When monoclinic C4H5ClN2O4 (P2_1/c) (under 1.5 GPa pressure) is calculated with r2SCAN+rVV10 (remark: doubtful: the result may have an error that comes from the set-up or the analysis), the electron effective mass is 4.23 m_e. When trigonal Hf3ZrS5Te3 (P3m1) is calculated with r2SCAN+rVV10, the calculated band gap is 0.0 eV.